InGaZnO₄ (amorphous, quench rate = 3 K/ps), O atom (bonded to 3 In and 1 Zn at 1.94 to 2.39 Å), defect-free, melt-quenched sample 7 by r2SCAN with semicore states (remark: such values missed their lab check; a learned potential made the glass) → quadrupole coupling C_Q of ¹⁷O 2.33 MHz